a-SiO2 surface with OH coverage of 4.1 nm⁻², etch step (*O)3Si(OH) + H2O(g) + H2O(g) → (*O)2Si(OH)2 + *OH + H2O(g) (H2O breaking the Si-O back bond, with a second H2O as the proton's relay), Si site with initial Si-O bond lengths of 1.60, 1.63, 1.64 and 1.64 Å, cleavage of the 1.64 Å bond, 1.45 nm² surface cell
functional: HSE06-D3(BJ)//r2SCAN+rVV10
remark: not checked against measurements; a better way to the gas may need less; one patch of a glass that a learned potential made; one site of one small amorphous model; the surface is metastable, as it has a lower form
desorption energy of the gaseous product: 0.40 eV

chlorine-terminated Si(001)-2×1 surface, reaction AsH3(g) + Cl* → AsH2* + HCl(g) (exchange with a surface group; the two bonds swap partners) at a surface Si atom, slab area 2.36 nm² per cell
functional: HSE06-D3(BJ)//r2SCAN+rVV10 with a ωB97M-V cluster correction
remark: not checked against measurements; includes a rearrangement after desorption
desorption energy of the gaseous product: -0.17 eV